First-principles data

crystal; symmetry; system; theory; remark; highest phonon wavenumber at q = 0 (without LO–TO splitting) [cm⁻¹]; measured
SrCu2As2; I4/mmm, No. 139; -; DFT (PBEsol); without LO-TO splitting; 196; -
gamma-TiAl; P4/mmm, No. 123; (001)-plane biaxial strain: +1.5%; PET-OMAD-S (machine-learned potential); without LO-TO splitting; 308; -
AlB2-type ScB2; -; under 5 GPa; PET-OMAD-S (machine-learned potential); without LO-TO splitting; 795; -
L11 PtCu; R-3m, No. 166; uniaxial strain ∥ [0001]: +3%; DFT (PBEsol); without LO-TO splitting; 221; -
RbO3Cl; R3m, No. 160; -; DFT (PBEsol); without LO-TO splitting; 898; -
SrNi2Ge2; I4/mmm, No. 139; -; DFT (PBEsol); without LO-TO splitting; 254; -
rocksalt NbC; Fm-3m, No. 225; -; DFT-LDA; without LO-TO splitting; 553; zone-centre TO phonon = 17 THz, or 567 cm⁻¹ (zone-centre optical mode, TO and LO not distinguished)
Pt2Si; I4/mmm; at 1.5 GPa; SevenNet-l3i5 (machine-learned potential); "doubtful: this method may have relaxed the cell to another structure than the given one; without LO-TO splitting"; 286; -
CdSnF6; R-3; -; DFT (PBEsol); without LO-TO splitting; 584; -
delta-TiH2; Fm-3m, No. 225; under 2 GPa; PET-OMAD-S (machine-learned potential); without LO-TO splitting; 1341; -
YScIn2N4; P4mm; -; DFT (PBEsol); without LO-TO splitting; 605; -
cubic K3Bi; -; under 1 GPa; DFT (PBEsol); without LO-TO splitting; 120; -
Hf2Pd; I4/mmm; +0.5% biaxial strain in the (001) plane; r2SCAN meta-GGA; without LO-TO splitting; 174; -
C14 YOs2; P63/mmc; -; DFT (PBEsol); without LO-TO splitting; 219; -
ZnSiO3; R-3c; -; DFT (PBEsol); without LO-TO splitting; 1021; -
hcp Y; -; -; DFT-LDA; without LO-TO splitting; 148; -